DFT results

We ran r2SCAN+rVV10 on the reaction Mo(CO)6 → Mo(CO)5* + CO at a full inhibitor layer of butanoic acid (bound by nPrCOOH + NH2* → C4H7O2* + NH3; 4.3 per nm²), less one molecule per cell, on a-Si3N4 slab terminated by NH2 (4.3 nm⁻²) and NH (4.3 nm⁻²) (slab cell with a surface area of 1.16 nm²) (remark: an unconfirmed saddle; one patch of a glass that a learned potential made; the slab has a lower form) and found that its reacting Mo-N distance at the transition state is 2.95 Å and its reacting Mo-C distance at the transition state is 2.94 Å. When gaseous Ag(hfac)(py) (hfac: hexafluoroacetylacetonato, py: pyridine) is calculated with PBE0-D3(BJ), the shortest Ag-O distance (centre to ligand) is 2.119 Å, the longest Ag-O distance (centre to ligand) is 2.426 Å, the Ag-N distance (centre to ligand) is 2.142 Å, the intrinsic atomic orbital charge on the central Ag is 0.66 e and the Bader charge on the central Ag is 0.64 e. When the reaction MoO2Cl2 → MoOCl* + O* + Cl* (in which further bonds part too, opening one of the surface's Si-Si bonds, with one of its O inserted into a bond of the surface) on Si(100)-(2×1):Cl with one Cl per dimer atom (slab cell with a surface area of 1.18 nm²) is calculated with r2SCAN+rVV10 (remark: this method missed its lab check on barriers; a lower path may exist; a structure isn't fully relaxed; its electronic state is in doubt; other bonds change too; the saddle may be that of another motion), the activation barrier (from the adsorbed state) is 1.41 eV, the transition-state energy (relative to the separated reactants) is 1.10 eV and the largest barrier from a minimum on the path itself is 1.70 eV. When one C atom replacing Si in the vicinity of the SiO2/4H-SiC(1-100) interface (distance to interface 1: 2.8 Å, within 4H-SiC, site coordination: 4 C) is calculated with DFT-HSE06 (remark: one site in one model), the net spin moment (charge state -1) is 1 μB, the length of the C atom's shortest bond, to C (charge state -1) is 1.572 Å, the intrinsic atomic orbital (IAO) charge of the C atom (charge state -1) is -0.02 e and the largest Hirshfeld spin of one atom, on C (charge state -1) is 0.47 μB. When an ordered monolayer of the carboxylic acid C12H22O2 (R-COOH → RCOO* + ½ H2, R = undec-10-enyl) on bare Cu(111) (5.21 molecules per nm², 2 per cell) is calculated with optB88-vdW on rev-vdW-DF2 geometries (remark: not checked against measurements; noisy by about 0.05 eV), the work function of the uncoated surface is 5.09 eV. When rock-salt titanium nitride in Fm-3m, cubic (after r2SCAN structural relaxation) is calculated with DFT-r2SCAN, the product ρλ of resistivity and mean free path (constant mean free path) is 6.01 ×10⁻¹⁶ Ω m². When amorphous InZnO_x with In/Zn = 2/1 (atomic ratio) is calculated with DFT-HSE06 (remark: a learned potential made the glass), the share of the highest filled state on In is 3 %, the share of the highest filled state on Zn is 12 % and the share of the highest filled state on O is 85 %. We ran r2SCAN on HSE06 geometries on a substitutional P impurity at the Al site in alpha-alumina in R-3c, rhombohedral (charge -3, spin 1/2, about C1 symmetry, nucleus: O with 3 Al at 1.82 to 1.87 Å and 1 P at 1.87 Å, 1.87 Å from the atom with the most spin) (remark: this charge is never the stable one) and found that its quadrupole coupling eQVzz/h of ¹⁷O is 1.57 MHz and its net spin on the atom (in its Voronoi cell) is 0.079 electrons. When cleavage of the SiCl2–Br bond in gas-phase SiCl2Br is calculated with B2GP-PLYP-D3(BJ)//ωB97X-D3(BJ) (remark: not checked against measurements), the bond dissociation energy at 0 K is 2.17 eV. We ran LC-ωPBE-D3(BJ)/SMD//B3LYP-D4 with no outer waters on the aqueous conversion of [Ta(CH4N2O)(OH)5] (octahedral, singlet, ligand bound by 1 carbonyl O) to [TaO(CH4N2O)(OH)3] (trigonal bipyramidal, singlet, ligand bound by 1 carbonyl O) (balanced by liquid water; ligand, in any protonation state: urea) (remark: not checked against measurements) and found that its standard Gibbs energy change at 25 °C is 8.7 kJ/mol. We ran RPBE//rev-vdW-DF2 on the loss of one Cl atom from adsorbed Al(CH3)2Cl to the Al/Ir-terminated IrAl(110) surface, leaving Al(CH3)2* and Cl* and found that its activation barrier from the adsorbed reactant is 0.47 eV and its energy of the transition state relative to the gas-phase reactant is -0.40 eV. When the reaction Al(C2H5)(acac)* → Al(acac)* + C2H5* on Al-terminated RuAl(100) (acac: acetylacetonate) is calculated with rev-vdW-DF2 (remark: this method puts whole depositions too far uphill), the reaction energy (each species adsorbed separately) is 0.70 eV.